Computed values

| Formula | Symmetry | System | Method | Remark | Result | measured |
|---|---|---|---|---|---|---|
| bare Mo(110) | - | reaction HfCp(NMe2)3 → Hf(C5H5)(NMe2)2* + NMe2* (HfCp(NMe2)3 = (cyclopentadienyl)tris(dimethylamido)hafnium), 1.12 nm² cell, gas at 10 Pa | transition-state theory on rev-vdW-DF2//r2SCAN+rVV10 | this method missed its lab check on sticking probabilities; crowded by its periodic images; with estimated vibrations | log10(r_net / s⁻¹) per site at 150 °C, competing reactions neglected 4.1; log10(r_net / s⁻¹) per site at 250 °C, competing reactions neglected 4.0; log10(r_net / s⁻¹) per site at 350 °C, competing reactions neglected 3.7; log10(r_net / s⁻¹) per site at 450 °C, competing reactions neglected 3.3 | - |
| free-standing HfO2 slab (parent phase: non-polar orthorhombic Pbcn, orientation: (100), cation layers: 6) | - | indexed on a 4.9 × 5.7 × 5.2 Å cell, with 1 HF taken up on each face per 30 Å² cell | r2SCAN+rVV10 | not checked against measurements; sensitive to the arrangement of H; the k-mesh can miss a band edge | average ionization potential of the two surfaces 8.22 eV; E_vac − E_CBM averaged over both faces 3.06 eV; computed band gap E_g (counting any surface states) 5.2 eV | - |
| elementary step TiI4* → TiI3* + I* on the Si-terminated (210) surface of TiSi (cell with b < c < a) | - | - | RPBE//rev-vdW-DF2 | - | E_TS − E_IS, with the adsorbed reactant as initial state 0.02 eV; transition-state energy referenced to the vapour-phase reactant -1.03 eV | - |
| rutile NbO2 | P42/mnm | - | DFT-r2SCAN | the lattice has imaginary phonons at 295 K in one or more functionals | unit-cell parameter a 4.938 Å; length of lattice vector c 2.897 Å | a = 4.84 Å (rutile) |
| InGaZnO4 in the amorphous phase | - | In atom (with a share of the trapped electrons; neighbours O at 2.10, 2.14, 2.17 and 2.38 Å; nearest metal In at 2.80 Å; 2.7 Å from the defect) at interstitial H (charge -1; as a hydroxyl; nearest metals Zn at 2.2 Å, Ga at 2.4 Å, Ga at 2.6 Å, In at 2.7 Å and Ga at 3.1 Å) | LAK on r2SCAN geometries | such values missed their lab check, which had only other elements; a learned potential made the glass; the structure isn't a minimum in HSE06; metals trap two of the electrons, and in HSE06 such forms are almost never as stable as charge +1; includes a lasting rearrangement of the glass | C_Q(¹¹⁵In) -279 MHz; EFG asymmetry parameter η 0.27 | - |
| clean Si(001)-2×1, calculated in a cell of four dimers | - | neutral C atom on Si's site, 1.18 nm² cell | r2SCAN+rVV10 | its k-points omit Γ, so the gap may be too wide | highest occupied level of the slab (with C in the fourth atomic layer (between the dimer rows), relative to vacuum) -5.30 eV; lowest unoccupied level of the slab (with C in the fourth atomic layer (between the dimer rows), relative to vacuum) -4.94 eV; highest occupied level of the slab (with C in the fourth atomic layer (under a dimer row), relative to vacuum) -5.26 eV; lowest unoccupied level of the slab (with C in the fourth atomic layer (under a dimer row), relative to vacuum) -4.90 eV | - |
| homogeneous gas reaction in which IrF6 and AlH(CH3)2 swap ligands to yield IrHF5 and Al(CH3)2F | - | - | PBE0-D3(BJ)//ωB97X-D3(BJ) | not checked against measurements; strong spin-orbit coupling is left out | ΔH_r(T = 298 K) -202.9 kJ mol⁻¹ | - |
| ion-pair process e⁻ + GaH(AsH3) → [GaH]⁻ + [AsH3]⁺ + e⁻ (gas phase) | - | - | ωB97M-V//ωB97X-D3(BJ) | not checked against measurements | thermochemical threshold at 0 K 9.81 eV | - |